Computed values

tetragonal ordered SrZr0.5Ti0.5O3 [I4/m], +1.5% (100) biaxial strain
functional: PBEsol
strain energy: 5.611 meV per atom
mean in-plane stress (negative in compression): 4.817 GPa

monoclinic Nb2YLaO8 [C2], under +2.25% shear between [100] and [010]
functional: PBE
strain energy: 0.648 meV per atom
shear stress: 0.664 GPa

MgZn3O4 [Pmm2], +0.8% uniaxial strain along [100]
functional: r2SCAN
strain energy: 0.245 meV per atom
longitudinal stress in uniaxial tension (+) or compression (−): 0.902 GPa

orthorhombic ordered Ge0.5Si0.5O2 [Cmmm], under +4.5% shear between [010] and [100]
functional: rigid-ion Morse (force field)
strain energy: 8.225 meV per atom
shear stress: 6.544 GPa

rhombohedral AlVO3 [R32], +0.5% (0001) biaxial strain
functional: MACE-MPA-0 (machine-learned potential)
strain energy: 0.586 meV per atom
mean in-plane stress (negative in compression): 1.950 GPa

MnCo [R-3m], +2% uniaxial strain along [11-20]
functional: MACE-MPA-0 (machine-learned potential)
strain energy: 3.084 meV per atom
longitudinal stress in uniaxial tension (+) or compression (−): 4.369 GPa

cuprite (cuprous oxide), +1.5% (001) biaxial strain
functional: PET-OMat-S (machine-learned potential)
strain energy: -0.419 meV per atom
mean in-plane stress (negative in compression): -0.229 GPa

Ruddlesden-Popper Ba2SnO4 [I4/mmm], +1.5% biaxial strain in the (110) plane
functional: BLYP
strain energy: 4.484 meV per atom
mean in-plane stress (negative in compression): 2.639 GPa